- MgCdAl2In2S8 (Imm2): r²SCAN alloy formation enthalpy from the F-43m parent compounds MgCdIn4S8 and MgCdAl4S8 18.66 meV per atom